Simulation summary

At the r2SCAN+rVV10 level, an In2S3 monolayer in the α-In2Se3 structural family (at +4% biaxial strain, uniform polarization reversal at fixed lattice, starting with the fourfold metal below and sixfold above, s is the path length over all atoms) (remark: not checked against measurements) shows an energy relative to the start at s = 0.29 Å of 6.3 meV per 5-atom cell, an energy relative to the start at s = 0.59 Å of 19.6 meV per 5-atom cell, an energy relative to the start at s = 0.9 Å of 37.9 meV per 5-atom cell, an energy relative to the start at s = 1.2 Å of 55.3 meV per 5-atom cell, an energy relative to the start at s = 1.5 Å of 68.6 meV per 5-atom cell and an energy relative to the start at s = 1.82 Å of 76.8 meV per 5-atom cell.

According to DFT (r2SCAN), H_i in a-InGaZnO4 (quench rate 3 K/ps) (E_F − E_CBM = 0, Δμ = 0 with respect to ½H2) (remark: a learned potential made the glass; not checked against measurements; some of its traps are shallow in r2SCAN, and may ionise in a larger cell) has a standard deviation over sites of the formation energy (charge -1) of 0.31 eV.

According to ωB97M-V//ωB97X-D3(BJ), gaseous AlF(NH2) (name: amidofluoroaluminium) has a Al 3s share of the orbital emptied by vertical ionization of 52 %, a Al 3p share of the orbital emptied by vertical ionization of 24 %, a F 2p share of the orbital emptied by vertical ionization of 6 %, a N 2p share of the orbital emptied by vertical ionization of 5 %, a share of the orbital emptied by vertical ionization that lies outside the free atoms' occupied shells of 7 % and a root-mean-square radius of the orbital emptied by vertical ionization of 1.6 Å.

At the r2SCAN on r2SCAN+rVV10 geometries level, a C atom (bonded to H and 2 N; C-N 1.32 to 1.34 Å) of intact adsorbed 1,2,4-triazole on bare TiN(100) surface (adsorbed at an areal density of 0.86/nm²) (remark: a charge-transfer final state, so the main line may lie higher) shows a Bader charge of C (with the core hole, counting its charge) of -0.29 e and an adsorbate's gain of Bader electrons with the core hole (which overstates the charge transfer) of 1.00.